| Crystal | Space group | Case | Theory | Remark | Result |
|---|---|---|---|---|---|
| silicon-I | - | interstitial vanadium complexed with Au at a substitutional site, charge 0, spin 1, about C3v symmetry, nucleus: V with 9 Si at 2.46 to 2.75 Å and 1 Au at 2.58 Å, part of the defect and with the most spin | PBEsol on HSE06 geometries | not checked against measurements | quadrupole coupling eQVzz/h of ⁵¹V 0.42 MHz |
| SiO2/GaN(1-100) stack | - | O vacancy (charge +2; 1.4 Å into the amorphous SiO2 from the interface; nearest its centre are Si at 2.2 Å, O at 2.3 Å and O at 2.3 Å) in a stack | PBEsol on HSE06 geometries | atoms' shifts narrowly missed their lab check; one small model of the interface | initial-state Si 2p binding-energy shift caused by the defect (one atom 2.2 Å from the defect's centre) 2.14 eV; initial-state O 1s binding-energy shift caused by the defect (one atom 2.3 Å from the defect's centre, the lower in value of 2 sorts there) 1.30 eV; initial-state O 1s binding-energy shift caused by the defect (one atom 2.3 Å from the defect's centre, the higher in value of 2 sorts there) 1.60 eV; initial-state N 1s binding-energy shift caused by the defect (one atom 2.4 Å from the defect's centre) 1.43 eV; initial-state O 1s binding-energy shift caused by the defect (one atom 2.5 Å from the defect's centre) 0.87 eV; initial-state Si 2p binding-energy shift caused by the defect (one atom 2.7 Å from the defect's centre) 1.25 eV |
| bare Cu(110) | - | ordered monolayer of the carboxylic acid C5H10O2 (R-COOH → RCOO* + ½ H2, R = butyl), 4.46 molecules per nm², 2 per cell | optB88-vdW on rev-vdW-DF2 geometries | not checked against measurements; a thicker slab binds a little more weakly | reaction energy per molecule (from the uncoated surface and the gas, negative if favourable) -1.65 eV |
| zinc-blende gallium arsenide | F-43m, cubic | H(i)-V(As), charge +2, C3v symmetry, local vibrational mode: the highest of 2, mainly a stretch of Ga-H | r²SCAN | - | share of the mode's kinetic energy (on the defect's H) 0.99; angle of the motion from a ⟨111⟩ direction (for the defect's H) 0 degrees |
| Rh_Pt defect in a free-standing 1T-PtSe2 monolayer | - | - | dielectric-dependent range-separated hybrid r²SCAN | a charge is only barely stable; such values missed their lab check | transition level above valence band (+1/0) 0.15 eV; transition level below conduction band (+1/0) 2.33 eV; transition level relative to the vacuum level (+1/0) -6.30 eV |
| amorphous gallium zinc oxide with an atomic Ga:Zn ratio of 1:5 | - | O atom (bonded to 4 Zn; 2.92 Å from the defect) at an O vacancy with one H 2.3 Å away (charge -1; as H on metal; the missing O was bonded to 2 Ga and 1 Zn; the metals nearest to the vacant site are Ga at 1.6 Å, Ga at 1.8 Å, Zn at 2.5 Å, Zn at 2.9 Å and Zn at 3.3 Å) | LAK on r²SCAN geometries | such values missed their lab check; a learned potential made the glass; metals trap two of the electrons, and in HSE06 such forms are almost never as stable as charge +1 | quadrupole coupling C_Q of ¹⁷O 2.60 MHz |
| the reaction CH3CHI* → CH2CHI* + H* on Pt(111) | - | - | r²SCAN+rVV10//rev-vdW-DF2 | the same calculation in rev-vdW-DF2 missed its lab check | activation barrier from the adsorbed reactant 0.94 eV |
| antipolar Pbca Hf0.5Zr0.5O2 (001) slab in vacuum (6 cation layers) | - | bare slab biaxially strained by -3%, Hf and Zr on alternating cation planes, indices based on a 10.0 × 5.2 × 5.1 Å unit cell | r²SCAN on r²SCAN+rVV10 geometries | not checked against measurements; it may have no barrier to the lower form; only metastable | surface energy (mean of both faces, relative to the equally strained crystal) 1.86 J/m2; energy relative to the bulk monoclinic (P21/c) phase without strain 629.0 meV per cation; magnitude of the difference between its faces' vacuum levels 0.00 eV |
| an O vacancy near the interface of amorphous ZrO2 on amorphous SiO2 | - | 5.7 Å into the amorphous ZrO2 from interface 2, at a site bonded to 3 Zr | r²SCAN | one site in one model; the same calculation in HSE06 missed its lab check | transition level above valence band of amorphous ZrO2 (+1/0) 2.85 eV |
| monoclinic HfO2 | P21/c | Nb on Hf's site next to interstitial O, charge -2, spin 1/2, about C1 symmetry, nucleus: Nb with 8 O at 2.03 to 2.37 Å, part of the defect and with the most spin | DD-PBE0 on HSE06 geometries | - | net spin on the atom (in its Voronoi cell) 0.780 electrons |
| amorphous In-Ga-Zn-O (In:Ga:Zn = 4:1:1) | - | In atom (bonded to 5 O; to 4 O without the defect; 1.95 Å from the defect) at an O vacancy (charge +2; the missing O was bonded to 2 In and 1 Zn; nearest metals Zn at 1.9 Å, In at 1.9 Å, In at 2.3 Å, In at 3.1 Å and In at 3.2 Å) | HSE06 on r²SCAN geometries | such values missed their lab check, which had only other elements; a learned potential made the glass | quadrupole coupling C_Q of ¹¹⁵In -159 MHz |
| Bi3SbTe6 | R-3m | interstitial O, an ordered alloy | r²SCAN+rVV10 with HSE06 band edges | a charge may not be stable; a lower state may be missing; spin-orbit coupling matters here, and is left out; this method missed its lab check | transition level above valence band (0/-2) 0.45 eV; transition level below conduction band (0/-2) 0.25 eV |